{"formula": "RhScLiSb", "sg": "F4̄3m", "case": "Ni at the Rh position, 1 in 8", "xc": "r2SCAN+rVV10", "substitution energy [eV]": 1.87}